DFT results

cubic SrHg(100) deposited on tetragonal CsN3(100) by r²SCAN+rVV10 -> shortest interatomic distance across the interface 2.69 Å, dipole potential step across the interface 1.68 eV
cubic ScPd3(111)/rhombohedral Bi2Se3(0001) interface by r²SCAN+rVV10 with HSE06 band edges (remark: this method failed a lab check: a barrier's change between two metals on one substrate) -> p-type SBH 1.20 eV